With r2SCAN meta-GGA, we obtain for Ag7Te (Fm-3m) a volume of 18.8 Å³ per atom.
Calculations on copper(I) nitrate (R-3c) with r2SCAN meta-GGA yield an electron mass (in the ab plane) of 1.6 m_e and an electron mass (along c) of 4.5 m_e.
Calculations on Mg2IrZn (Cmcm) with r2SCAN meta-GGA yield an elastic constant (C11) of 151 GPa, an elastic constant (C12) of 49.7 GPa, an elastic constant (C13) of 47.7 GPa, an elastic constant (C22) of 201 GPa, an elastic constant (C23) of 59.9 GPa and an elastic constant (C33) of 183 GPa.
With r2SCAN meta-GGA, we obtain for Y5Cu2 (C2/c) a formation energy of -0.12 eV per atom.
Calculations on Al19Ni5Gd3 (Cmcm) with r2SCAN meta-GGA yield a formation energy of -0.52 eV per atom.
With r2SCAN meta-GGA, we obtain for BaSn3 (R-3m) a permittivity at 633 nm (ε1) of -5.4 and a permittivity at 633 nm (ε2) of 21.
Calculations on BiMnWO6 (Cc) with r²SCAN+U yield a shear modulus of 51.6 GPa, a Young's modulus of 128 GPa, a Poisson ratio of 0.24, a density of 7.68 g/cm³, a hydrostatic bulk modulus of 70.2 GPa and a universal anisotropy index of 1.2.
With r²SCAN+U, we obtain for chromium orthovanadate (P2/c) a field gradient Vzz (Cr) of -0.30 ×10²¹ V/m², a field gradient's asymmetry (Cr) of 0.94, a quadrupole coupling size (Cr) of 1.09 MHz, a highest NQR line (Cr) of 0.620 MHz, a field gradient Vzz (V) of 3.78 ×10²¹ V/m² and a field gradient's asymmetry (V) of 0.97.
With r²SCAN+rVV10, we obtain for PaRb8O6 (R-3) an absorption of a small sphere in water (400 to 700 nm) of 6.5 μm²/μm³ and an absorption of a small sphere in water (700 to 1350 nm) of 1.5 μm²/μm³.
Calculations on CuLi2KI4 (I-42m) with r²SCAN+rVV10 yield a formation energy of -1.10 eV per atom.
With r2SCAN meta-GGA, we obtain for Y2ScCrS6 (P21/c) a field gradient Vzz (Cr) of 1.91 ×10²¹ V/m², a field gradient's asymmetry (Cr) of 0.54, a quadrupole coupling size (Cr) of 6.91 MHz and a highest NQR line (Cr) of 3.62 MHz.
Calculations on TlPbCo2Br8 (R-3) with r²SCAN+U+rVV10 yield a site moments (Co) of 2.58 μB.
Calculations on BiMgF6 (P-31c) with r2SCAN meta-GGA yield a hole mass (in the ab plane) of 10 m_e and a hole mass (along c) of 17 m_e.
With r2SCAN meta-GGA, we obtain for RbNaCeF6 (P-31c) an energy above hull of 65 meV/atom, a cohesive energy of 4.78 eV/atom and a density of 3.29 g/cm³.
With r²SCAN+U+rVV10, we obtain for KTl3V2Cl9 (C2/m) a distance to the next valence band of its spin of 0.44 eV.
Calculations on HgCaF5 (C2/c) with r2SCAN meta-GGA yield a sizes of spin moments (with spin-orbit coupling, Hg) of 0.33 μB and a sizes of spin moments (with spin-orbit coupling, F) of 0.11 μB.
With r2SCAN meta-GGA, we obtain for EuAuIn4 (Cmcm) (remark: metallic, and in good metals electrons carry most of the heat) a bulk over shear modulus of 2.34, a longitudinal sound speed of 3.13 km/s, a transverse sound speed of 1.63 km/s, a mean sound speed of 1.83 km/s, a Debye temperature of 186 K and a minimum lattice thermal conductivity of 0.42 W/(m K).
With r2SCAN meta-GGA, we obtain for Y2Pd3AuSi4 (P-4m2) a unscreened plasma energy of free electrons of 5.25 eV, a least unscreened plasma energy over polarisations of 4.28 eV, a lowest plasmon of 17.07 eV, a plasmonic quality −ε1/ε2 at 633 nm of 0.06, a sunlight absorbed by an opaque piece of 42 % and a daylight through a 10 nm film of 34 %.
Calculations on GdEuLiS3 (C2/m) with r2SCAN meta-GGA yield a states at the Fermi level per eV per atom of its element (Eu 5d) of 0.012, a states at the Fermi level per eV per atom of its element (Eu 4f) of 1.29, a states at the Fermi level per eV per atom of its element (Gd 5d) of 0.012, a states at the Fermi level per eV per atom of its element (Gd 4f) of 0.002 and a states at the Fermi level per eV per atom of its element (S 3p) of 0.007.
Calculations on AgCs2At5 (Fmmm) with r²SCAN+rVV10 yield a formation energy of -0.82 eV per atom.
With r²SCAN+rVV10, we obtain for rhombohedral lead orthophosphate an electron density of states mass of 2.0 m_e, an effective density of conduction states at 300 K of 7e+19 per cm³, a distance to the next conduction band of 0.89 eV, a hole mass of 1.8 m_e, a hole density of states mass of 7.4 m_e and an effective density of valence states at 300 K of 5.1e+20 per cm³.
Calculations on Sn4Ni2Mg (R-3m) with r2SCAN meta-GGA yield an elastic constant (C11) of 141 GPa, an elastic constant (C12) of 55.4 GPa, an elastic constant (C13) of 49.3 GPa, an elastic constant (C33) of 108 GPa, an elastic constant (C44) of 46.4 GPa and an elastic constant (C14) of -7.0 GPa.
With r2SCAN meta-GGA, we obtain for ordered Hf0.5Ti2.5Mn2 (P4/mmm) a magnetisation of 0.23 T and a spin polarisation at Fermi level of -47 %.
Calculations on ZrTaSn (I4/mmm) with r2SCAN meta-GGA yield an interband ε2 (3 eV) of 14 and an interband ε2 (5 eV) of 11.